Computed values

crystal; space group; functional; result
YAlN2; R3m, No. 160; PET-OMat-S (machine-learned potential); "elastic constant C44 23.20 GPa; Poisson's ratio (Hill average) 0.349"
Ga3Al3N5P; P3m1, No. 156; PET-MAD-S 1.6 (machine-learned potential); elastic constant C44 84.59 GPa